DFT results

compound & space group & method & result \\
\hline
Nb$_5$Ga(010) surface & Cmmm & DFT (r2SCAN) & surface energy 2.0 J/m² \\
CCl$_2$F$_2$ & Fdd2 & r²SCAN+D4 & mean atomic volume 20 Å3/atom \\
Cr$_2$Ru & I4/mmm & DFT (r2SCAN) & compression modulus 161 GPa \\
Sc$_2$Mg$_2$Ti & I4/mmm & DFT (r2SCAN) & mean atomic volume 22 Å3/atom \\